Crystal; Space group; Functional; Onset of direct absorption at 1 per μm [eV]; Theoretical onset above band gap [eV]; Onset of direct absorption at 10 per μm [eV]; Direct absorption at 589 nm [per μm]; Efficiency of an ideal solar cell 0.5 μm thick by direct absorption [%]
Cs2Pb3F8; C2/m; r2SCAN shifted to the HSE06 gap; 5.31; 0.84; 5.89; 0.00; 0.0